Simulation summary

| compound | system | functional | remark | longest O-O bond length within the adsorbate [Å] |
|---|---|---|---|---|
| O$_{3}$ on EtCp-precovered Ru(0001) (1.9 EtCp/nm²) | simulation cell of 1.59 nm² in the surface plane | rev-vdW-DF2 | includes a transfer of charge that depends on the cell, and is probably overstated; an adsorbed state may be short-lived; only a state on top of the layer, and a chemisorbed one may have been missed; it may split as it lands | 1.34 |